CaZnCN (P4/nmm) was studied in HSE (remark: doubtful: it includes the strain energy of another functional's geometry), where its enthalpy of formation equals -0.12 eV atom⁻¹.
Sc6InN7 (I4/mmm) was studied in r²SCAN, where its min. optical phonon freq. at Γ (imag. as negative) equals 99.86 1/cm, its mean phonon thermal conductivity κph at a temperature of 300 K equals 18.01 W/m-K, its κph(300 K) perpendicular to the c axis equals 21.62 W/m-K, its c-axis component of the lattice thermal conductivity tensor at 300 K equals 10.80 W/m-K and its average lattice thermal conductivity of the isotopically pure crystal at 300 K equals 18.03 W/m-K.